DFT (r2SCAN) gives Hf2V3W [R-3m] a slope of ln(magnetic moment) vs. ln(volume) of 16.5 and a B of 150 GPa.
DFT (r2SCAN) predicts that SrCaF₄ [R-3m, #166] has an ab-plane effective electron mass of 0.55 m0 and an electron effective mass along c of 0.56 m0.
DFT (r2SCAN) gives LaPd₄In₈ [I4/mmm, #139] a Pd–In nearest-neighbor distance of 2.82 Å and a La–In nearest-neighbor distance of 3.27 Å.
DFT (r2SCAN) gives Y3MnGa12 [P4/mmm] a free-carrier plasma frequency of 5.32 eV, a root mean square (RMS) electron velocity on the Fermi surface of 7.25 ×10⁵ m/s, a product of resistivity and mean free path of 13.8 ×10⁻¹⁶ Ω m², a minimum unscreened plasma frequency of 4.70 eV, a Drude plasma energy (maximum over directions) of 5.60 eV and a product of resistivity and electron mean free path along the most favourable axis of 12.6 ×10⁻¹⁶ Ω m².
DFT (r2SCAN) gives ErRu₂Ge₂ [I4/mmm, #139] a V/N of 17.4 Å3/atom.
r²SCAN+rVV10 shifted to the HSE06 gap predicts that CaSn2N2 [R-3m] has a refractive index extrapolated to infinite wavelength of 2.89, an ε_∞ of 8.34, a refractive index at a wavelength of 589 nm of 3.38, an optical birefringence (λ → ∞) of 0.380, a Δn at 589 nm of 0.537 and a direct absorption edge (α = 1 μm⁻¹) of 2.15 eV.
DFT (r2SCAN) predicts that NaAg₂BiO₄ [P4/nmm, #129] has an unscreened free-carrier plasma energy ħω_p of 1.74 eV, a lowest of the three principal unscreened plasma energies of 1.03 eV, an α_s (opaque sample) of 72 %, a daylight transmission at 10 nm thickness of 73 %, a hyperbolic spectral bandwidth Δ(ħω) of 0.00 eV and an interband ε_2 averaged over 800–2500 nm of 9.5.
DFT (r2SCAN) predicts that Cr₂CoB₂ [P4/mbm, #127] has a calculated band gap of 0.00 eV.
r²SCAN+rVV10 gives ZnSb₂H₄F₁₆ [P-1, #2] a magnitude of the Sb quadrupole coupling constant of 150 MHz and a maximum antimony nuclear quadrupole resonance (NQR) frequency of 42.6 MHz.
r²SCAN+rVV10 gives C₁₄H₈Cd₃N₁₀S₆ [P-1, #2] a H 1s orbital occupancy per atom of 0.6, an occupied H 1s band centre relative to the VBM of -6.24 eV, a S 3p orbital occupancy per atom of 4.4 and an occupied S 3p band centre relative to the VBM of -2.07 eV.
DFT (r2SCAN) gives CaRuIrGa₂ [P4/nmm, #129] a mean-field estimate of the ordering temperature of 694 K and a Curie–Weiss temperature of 692 K.
DFT (r2SCAN) gives HfPd₂Pt [I4/mmm, #139] a calculated band gap of 0.00 eV.
DFT (r2SCAN) gives ScHfZn₄ [Pmmm, #47] a bulk modulus K of 104 GPa.
DFT (r2SCAN) predicts that ScCu3Zn9 [C2/m] has an average Bader charge of Sc of 1.56 e, an average Bader charge of Cu of -0.32 e and an average Bader charge of Zn of -0.07 e.
DFT (r2SCAN) gives Pt2ZrGa [Cmcm] a Pt–Ga nearest-neighbor distance of 2.54 Å and a Zr–Ga nearest-neighbor distance of 2.89 Å.
DFT (r2SCAN) predicts that Eu₃Ga₈ [Immm, #71] has an elastic shear modulus of 36.3 GPa, a Young's modulus of 89.5 GPa, a Poisson's ratio (μ) of 0.23, a crystallographic density D_x of 6.98 g cm⁻³, a B of 53.3 GPa and a universal elastic anisotropy (A_U) of 0.50.